Calculated properties

Q: What does r2SCAN with HSE06 band edges give for Ho2Si4CN6 (P21/c)?
A: The p-type pinning energy E_pin(p) − E_VBM is 1.63 eV and the depth of the n-type pinning level below EC is 0.47 eV.

Q: What does r2SCAN with HSE06 band edges give for the C interstitial in cubic Y2O3?
A: The PL FWHM (300 K, hole capture, initial charge +1) is 0.81 eV.

Q: What does r2SCAN with HSE06 band edges give for the H interstitial in orthorhombic Ag8GeS6?
A: The (1+/0) charge transition level above the VBM is 1.52 eV and the donor ionization energy (1+/0) is 0.01 eV.

Task: estimate the DFT (r2SCAN) result for a (11-20) slab of CuSiAsS (R3m) (terminated by CuSiAsS over CuSiAsS, from the bulk band edges).
Answer: ionization potential 4.70 eV

Q: What does r2SCAN with HSE06 band edges give for C incorporated on the N sublattice in Ga2Ca3N4 (C2/c) (at (0.12, 0.33, 0.02), Wyckoff 8f)?
A: The unpaired-electron count n_unp at a net charge of 0 is 1 and the unpaired-electron count n_unp at a net charge of -1 is 0.00.

Q: What does r2SCAN with HSE06 band edges give for interstitial Zn in MgZn2S3 (Imm2)?
A: The unpaired-electron count n_unp at a net charge of +2 is 0.00, the unpaired-electron count n_unp at a net charge of +1 is 1 and the unpaired-electron count n_unp at a net charge of 0 is 0.00.

Q: What does r2SCAN with HSE06 band edges give for Fe incorporated on the Zn sublattice in wurtzite ZnS (P6_3mc)?
A: The emission bandwidth at 300 K for electron capture by a center of charge +1 is 0.29 eV.

Q: What does DFT (r2SCAN) give for a (001) slab of CrLa2O6 (C2/c) (terminated by LaO over O, from the bulk band edges)?
A: The ionization potential is 5.43 eV.

Q: What does r2SCAN with HSE06 band edges give for N incorporated on the O sublattice in Al4BaO7 (Pmn2_1) (Wyckoff position 4b at (0.22, 0.86, 0.33))?
A: The emission bandwidth at 300 K for electron capture by a center of charge 0 is 0.83 eV.

Task: estimate the r2SCAN+U result for a neutral Fe vacancy in Ba2FeWO6 (R-3m) (Fe-rich).
Answer: ΔM_tot 4 μ_B

Task: estimate the hybrid DFT (HSE06) result for O on S's site in 2H-MoS2 (P63/mmc).
Answer: magnetic moment (q = 0) 0 μ_B

Q: What does r2SCAN with HSE06 band edges give for Er incorporated on the Al sublattice in Al2CS (P-4m2) (Δμ at the growth limit of lowest defect ΔHf)?
A: The formation energy in the +2 charge state with the Fermi level at the valence band maximum is 1.92 eV, the formation energy in the +1 charge state with the Fermi level at the valence band maximum is 2.02 eV and the formation energy in the 0 charge state with the Fermi level at the valence band maximum is 2.73 eV.